{"formula": "Cu2O", "sg": "Pn-3m", "case": "pair made of a substitutional Zn impurity at the Cu site and a substitutional Zn impurity at the Cu site, charge state 0", "xc": "DFT (r2SCAN)", "remark": "such values missed their lab check", "mean initial-state O 1s binding energy shift of 4 atoms at 2.6 Å from the defect centre, relative to the pristine crystal [eV]": -0.29}